compound & case & theory & result \\
\hline
Cs adatom on a free-standing 1H-MoSe$_{2}$ monolayer with a V_Se2 column vacancy (top and bottom Se of the same column missing) & as adsorbed & r²SCAN+rVV10 & net atomic charge of Cs from Bader analysis 0.86 e; Cs magnetic moment (Hirshfeld) 0.00 μB; total magnetisation 1 μB; nearest-neighbor Cs–Se distance 3.79 Å; nearest-neighbor Cs–Mo distance 4.09 Å \\
lone cesium atom on a free-standing one-layer 1H-NbS$_{2}$ membrane with one missing S atom in the top face & adatom site after deposition from below & rev-vdW-DF2 & net atomic charge of Cs from Bader analysis 0.89 e; Cs magnetic moment (Hirshfeld) 0.00 μB; total magnetisation 0 μB; nearest-neighbor Cs–S distance 3.31 Å \\
one Cs atom on free-standing monolayer h-BN with a single B vacancy whose 3 rim atoms are replaced by O & where it lands & r²SCAN+rVV10 & net atomic charge of Cs from Bader analysis 0.27 e; Cs magnetic moment (Hirshfeld) 0.65 μB; total magnetisation 1 μB; nearest-neighbor Cs–O distance 3.18 Å \\
one Cs atom on free-standing monolayer 1H-MoS2 with O in place of one S of the upper face & where it lands from below & r²SCAN+rVV10 & net atomic charge of Cs from Bader analysis 0.91 e; nearest-neighbor Cs–S distance 3.39 Å \\
one Cs atom on free-standing pristine monolayer 1T-TiS2 & where it lands & r²SCAN+rVV10 & net atomic charge of Cs from Bader analysis 0.90 e; Cs magnetic moment (Hirshfeld) 0.00 μB; total magnetisation 0 μB; nearest-neighbor Cs–S distance 3.36 Å \\